monoclinic GaAl2PSb2 (No. 8) | HSE | theoretical E_gap 1.40 eV
monoclinic MgPb4SnSe6 (No. 10) | HSE06@PBE | theoretical E_gap 0.44 eV